Computed values

With PW91, we obtain for willemite-II Si3N4 (at 1.5 GPa) (remark: doubtful: it includes the strain energy of another functional's geometry) an enthalpy relative to the P31c structure of 79.00 meV/atom.